First-principles data

α-cristobalite SiO2(101) with single silanols (one OH per surface Si) at 4.9 per nm², reaction O-HfCl(OH)2* + H2O → O-Hf(OH)3* + HCl (co-reactant's ligand exchange; following O-H* + HfCl4 → O-HfCl3* + HCl and then O-HfCl3* + H2O → O-HfCl2(OH)* + HCl and then O-HfCl2(OH)* + H2O → O-HfCl(OH)2* + HCl; the grafted Hf is bonded to one O and one OH of the surface), 1.63 nm² cell
functional: HSE06-D3(BJ)//r2SCAN+rVV10
remark: not checked against measurements
ΔE_ads before reaction (negative if bound): -0.70 eV
reaction energy from separated reactants to separated products: 0.44 eV
E_rxn with the gaseous product still adsorbed, relative to the separated reactants: 0.05 eV
energy required to desorb the gaseous product: 0.39 eV

Si(111) with one F bonded to every outermost Si atom, etch step (*Si)3SiF + ClF(g) → (*Si)2SiF2 + *SiCl (ClF breaking the Si-Si back bond), 1.15 nm² cell
functional: RPBE//r2SCAN+rVV10
remark: not checked against measurements
adsorption energy of the reactant in the initial state, negative when bound: 0.22 eV